r²SCAN predicts that Ag4Bi3SbO4S4 (space group No. 107) has a volume of 17.7 Å³ per atom.

PBEsol gives Nb3Cr2 (space group No. 123) a formation energy of 0.06 eV per atom.

OFR2 predicts that Ta4NbC5 (space group No. 87) has a density of states within about 0.2 eV of the Fermi level of 0.326 states/eV per atom.

PBE0 predicts that SrScAgTe3 (space group No. 12) has a theoretical band gap of 1.57 eV.

HSE06+D3(BJ) gives Zr3TiS8 (space group No. 166) (P = 1 GPa) a theoretical band gap of 1.11 eV.

PBEsol predicts that CoPtAg2Al4 (space group No. 99) has a magnetic moment of 0.08 μB per atom.

r²SCAN predicts that Co4Ga3Ge (space group P4/mmm) (at 10 GPa) has a density of states within about 0.2 eV of the Fermi level of 0.388 states/eV per atom, a spin polarisation near the Fermi level of 42.32 % and a largest spin moment on one atom of 0.729 μB.

LDA predicts that NbS2 (space group No. 166) (biaxial ε_∥ = +2.4%, (0001) plane) has a volume of 19.0 Å³ per atom.

r2SCAN+SOC gives Y2Pt2In (space group No. 127) a volume of 21.9 Å³ per atom.

LDA predicts that CuAl (space group No. 63) has a density of states within about 0.2 eV of the Fermi level of 0.257 states/eV per atom and a mean Fermi velocity of 10.62 10⁵ m/s.

PBEsol+D3(BJ) predicts that Ca3Al2P4 (space group No. 15) (remark: doubtful: it includes the strain energy of another functional's geometry) has a formation energy of -1.02 eV per atom.

r²SCAN predicts that Nb3C (space group Cmcm) has a reflectance at 589 nm of 56.34 %, a refractive index at 589 nm of 3.800, an extinction coefficient at 589 nm of 3.431, a refractive index at 193 nm of 1.793 and an extinction coefficient at 193 nm of 2.833.